Computed values

formula; space group; case; method; result
WBO3; R-3c; temperature: 300; r²SCAN+U; "Γ_4ph/Γ_total of heat-carrying phonons at 300 K (r2SCAN+U, BTE) 3.5 %; phonon mean free path at 50% cumulative lattice thermal conductivity at 300 K (BTE, r2SCAN+U) 94.5 nm"
Rb4Cu6O5; P-62c; temperature: 300; r²SCAN+U; "Γ_4ph/Γ_total of heat-carrying phonons at 300 K (r2SCAN+U, BTE) 26.0 %; phonon mean free path at 50% cumulative lattice thermal conductivity at 300 K (BTE, r2SCAN+U) 2.1 nm"
Cs2Ni2W3O12; P213; temperature: 300; r²SCAN+U; "Γ_4ph/Γ_total of heat-carrying phonons at 300 K (r2SCAN+U, BTE) 29.5 %; phonon mean free path at 50% cumulative lattice thermal conductivity at 300 K (BTE, r2SCAN+U) 18.2 nm"
Gd3Ti4SbO14; P21; temperature: 300; r²SCAN+U; "Γ_4ph/Γ_total of heat-carrying phonons at 300 K (r2SCAN+U, BTE) 6.9 %; phonon mean free path at 50% cumulative lattice thermal conductivity at 300 K (BTE, r2SCAN+U) 42.9 nm"
Ba2CuWO6; I4/mmm; temperature: 300; r²SCAN+U; "Γ_4ph/Γ_total of heat-carrying phonons at 300 K (r2SCAN+U, BTE) 10.8 %; phonon mean free path at 50% cumulative lattice thermal conductivity at 300 K (BTE, r2SCAN+U) 16.5 nm"
Mn3NF3; Pm-3m; temperature: 300; r²SCAN+U; "Γ_4ph/Γ_total of heat-carrying phonons at 300 K (r2SCAN+U, BTE) 21.3 %; phonon mean free path at 50% cumulative lattice thermal conductivity at 300 K (BTE, r2SCAN+U) 44.9 nm"
MgNiO2; R-3m; temperature: 300; r²SCAN+U; "Γ_4ph/Γ_total of heat-carrying phonons at 300 K (r2SCAN+U, BTE) 6.0 %; phonon mean free path at 50% cumulative lattice thermal conductivity at 300 K (BTE, r2SCAN+U) 44.2 nm; r2SCAN+U isotope effect P = κ_pure/κ_nat − 1 on the lattice thermal conductivity at 300 K 6.1 %"
FeOF (iron oxyfluoride); Pmn21; temperature: 300, grain: 50; r²SCAN+U; "Γ_4ph/Γ_total of heat-carrying phonons at 300 K (r2SCAN+U, BTE) 7.6 %; phonon mean free path at 50% cumulative lattice thermal conductivity at 300 K (BTE, r2SCAN+U) 10.5 nm; fraction of bulk lattice thermal conductivity retained at a grain size of 50 nm (300 K, r2SCAN+U) 72 %"
MnPtRh2O6; R3; temperature: 300; r²SCAN+U; "Γ_4ph/Γ_total of heat-carrying phonons at 300 K (r2SCAN+U, BTE) 2.7 %; phonon mean free path at 50% cumulative lattice thermal conductivity at 300 K (BTE, r2SCAN+U) 121.8 nm"
CdNpO4; Cmmm; temperature: 300; r²SCAN+U; "Γ_4ph/Γ_total of heat-carrying phonons at 300 K (r2SCAN+U, BTE) 9.0 %; phonon mean free path at 50% cumulative lattice thermal conductivity at 300 K (BTE, r2SCAN+U) 26.7 nm"
CrThAsO6; P-31c; temperature: 300; r²SCAN+U; "Γ_4ph/Γ_total of heat-carrying phonons at 300 K (r2SCAN+U, BTE) 3.1 %; phonon mean free path at 50% cumulative lattice thermal conductivity at 300 K (BTE, r2SCAN+U) 37.8 nm"
Lu3BiMo2O12; P-1; -; r²SCAN+U; Γ_4ph/Γ_total of heat-carrying phonons at 300 K (r2SCAN+U, BTE) 12.2 %
Ni2TiO4 (nickel orthotitanate); Fd-3m; temperature: 300; r²SCAN+U; "Γ_4ph/Γ_total of heat-carrying phonons at 300 K (r2SCAN+U, BTE) 4.1 %; phonon mean free path at 50% cumulative lattice thermal conductivity at 300 K (BTE, r2SCAN+U) 144.8 nm"
Hf3V4O16; P-1; -; r²SCAN+U; Γ_4ph/Γ_total of heat-carrying phonons at 300 K (r2SCAN+U, BTE) 4.3 %
BiMnSnO5; Pbam; temperature: 300; r²SCAN+U; "Γ_4ph/Γ_total of heat-carrying phonons at 300 K (r2SCAN+U, BTE) 18.1 %; phonon mean free path at 50% cumulative lattice thermal conductivity at 300 K (BTE, r2SCAN+U) 9.2 nm"
Cu2Zn3(AsO4)3; C2/c; temperature: 300; r²SCAN+U; "Γ_4ph/Γ_total of heat-carrying phonons at 300 K (r2SCAN+U, BTE) 11.1 %; phonon mean free path at 50% cumulative lattice thermal conductivity at 300 K (BTE, r2SCAN+U) 11.3 nm"
Ca2CuNi2V3O12; P21/c; temperature: 300; r²SCAN+U; "Γ_4ph/Γ_total of heat-carrying phonons at 300 K (r2SCAN+U, BTE) 17.0 %; phonon mean free path at 50% cumulative lattice thermal conductivity at 300 K (BTE, r2SCAN+U) 11.9 nm"
TlTiO(AsO4); Pna21; temperature: 300; r²SCAN+U; "Γ_4ph/Γ_total of heat-carrying phonons at 300 K (r2SCAN+U, BTE) 13.0 %; phonon mean free path at 50% cumulative lattice thermal conductivity at 300 K (BTE, r2SCAN+U) 1.2 nm"
NiRu(BO3)2; R-3; temperature: 300; r²SCAN+U; "Γ_4ph/Γ_total of heat-carrying phonons at 300 K (r2SCAN+U, BTE) 3.2 %; phonon mean free path at 50% cumulative lattice thermal conductivity at 300 K (BTE, r2SCAN+U) 46.1 nm; r2SCAN+U isotope effect P = κ_pure/κ_nat − 1 on the lattice thermal conductivity at 300 K 2.7 %"
Mg4VO5; R-3m; temperature: 300; r²SCAN+U; "Γ_4ph/Γ_total of heat-carrying phonons at 300 K (r2SCAN+U, BTE) 8.4 %; phonon mean free path at 50% cumulative lattice thermal conductivity at 300 K (BTE, r2SCAN+U) 25.8 nm; r2SCAN+U isotope effect P = κ_pure/κ_nat − 1 on the lattice thermal conductivity at 300 K 9.2 %"
LiTlFe4O8; F-43m; temperature: 300, grain: 50; r²SCAN+U; "Γ_4ph/Γ_total of heat-carrying phonons at 300 K (r2SCAN+U, BTE) 4.0 %; phonon mean free path at 50% cumulative lattice thermal conductivity at 300 K (BTE, r2SCAN+U) 59.3 nm; fraction of bulk lattice thermal conductivity retained at a grain size of 50 nm (300 K, r2SCAN+U) 53 %"
NiSnSi2O7; C2; temperature: 300; r²SCAN+U; "Γ_4ph/Γ_total of heat-carrying phonons at 300 K (r2SCAN+U, BTE) 27.0 %; phonon mean free path at 50% cumulative lattice thermal conductivity at 300 K (BTE, r2SCAN+U) 12.5 nm"
Ag4NiCo2MnO8; P2/m; temperature: 300; r²SCAN+U; "Γ_4ph/Γ_total of heat-carrying phonons at 300 K (r2SCAN+U, BTE) 14.6 %; phonon mean free path at 50% cumulative lattice thermal conductivity at 300 K (BTE, r2SCAN+U) 46.7 nm"
Cu2Ta4O11; P212121; -; r²SCAN+U; Γ_4ph/Γ_total of heat-carrying phonons at 300 K (r2SCAN+U, BTE) 20.8 %